Computed values

Q: What does r²SCAN give for SnP4O12 (Pbcn)?
A: The V/N is 14.1 Å³ per atom.

Q: What does r²SCAN give for Y5SnTe4(110) surface (I4/m)?
A: The surface energy σ is 0.61 J/m².